Simulation summary

We ran r²SCAN on monoclinic Ga6IrRhBa2 in C2/m, monoclinic and found that its E_form is -0.60 eV atom⁻¹.
When Pd4SnSi3 in Pm is calculated with r²SCAN, the L* is 78, the CIELAB a* is -1, the b* (CIELAB color) is 0.00 and the C* (CIELAB color) is 1.
We ran r²SCAN+rVV10 on triclinic AuHgNa2Br6 in P1, triclinic and found that its magnetic moment per atom is 0.00 μB per atom.
We ran HSE06 on hexagonal GaMnY3S7 in P6_3, hexagonal and found that its calculated electronic band gap is 2.81 eV.
We ran r²SCAN on LaPd4Cu in P-6m2 and found that its hyperbolic spectral bandwidth Δ(ħω) is 0.00 eV and its mean interband ε″ (800–2500 nm) is 29.
We ran r²SCAN on monoclinic Pd7Ca3Si4 in C2/m, monoclinic and found that its E_form is -0.79 eV atom⁻¹.
When Ba2CuAmO6 in I4/mmm is calculated with r²SCAN, the Cu–O nearest-neighbor distance is 1.94 Å, the Am–O nearest-neighbor distance is 1.99 Å and the Ba–O nearest-neighbor distance is 2.88 Å.
We ran r²SCAN with spin–orbit coupling on YSbO4 in P-1 and found that its valence-band spin splitting is 0.00 meV, its valence-band spin-splitting strength αv is 0.00 eV Å, its spin-orbit-induced spin splitting in the conduction band is 0.00 meV and its conduction-band spin-splitting constant α is 0.00 eV Å.
When BaMg2Pd2Ga2 in R-3m is calculated with r²SCAN, the ε1 at 633 nm is -6.7 and the absorptive part ε2 of the complex permittivity for 633 nm light is 7.4.
When anti-B-sesquioxide-type Mg3N2 is calculated with r²SCAN, the me* at 2° from a is 0.19 m0, the me* at 2° from the ab-plane normal is 0.22 m0 and the electron effective mass me* along the b direction is 0.23 m0.
We ran r²SCAN on Ca2Zn5Ge3 in Ibam and found that its calculated electronic band gap is 0.00 eV.
When triclinic MgMnVP2O8F2 in P1, triclinic is calculated with r²SCAN+U, the magnetic moment per atom is 0.00 μB per atom.